Computed values

Task: estimate the DFT (LDA) result for a two-dimensional structure of molybdomenite (PbSeO3) (2-layer-thick film).
Answer: E_vac − E_VBM 6.0 eV

Task: estimate the PBEsol+D3 result for a two-dimensional structure of rhombohedral BiSbSTe2 [R3m] (1-layer-thick film).
Answer: computed bandgap energy 0.8 eV

Q: What does DFT-PBE give for the (10-10) surface of Pb3S2Se [P-3m1] (14.6 Å film)?
A: The electron affinity (EA) is 3.9 eV.

Q: What does PBE+D3(BJ) give for As on the S site in zinc-blende ZnS [F-43m] (1-in-16 replacement)?
A: The computed maximum gap around the Fermi energy is 1.865 eV and the computed electronic gap between occupied and empty levels is 0.000 eV.
As measured, undoped ZnS (sphalerite, F-43m) has a band gap of 3.6 eV.

Q: What does r²SCAN+D4 give for fcc Ag (remark: doubtful: the k-mesh, or the interpolation on it, may be too coarse)?
A: The density of states within about 0.4 eV of the Fermi energy is 0.300 states/eV per atom.

Q: What does DFT (r2SCAN) give for trigonal BaGa4Sn [P3m1]?
A: The computed bandgap energy is 0.0 eV.

Q: What does DFT-PBEsol give for the (010) surface of Y2Sc2AlPN4 [Imm2] (6.8 Å film)?
A: The surface energy per unit area is 1.2 J/m².

Task: estimate the HSE06@PBE result for the tetragonal MgC2(001) surface [I4/mmm] (thickness t = 11.2 Å).
Answer: electron affinity (EA) 4.1 eV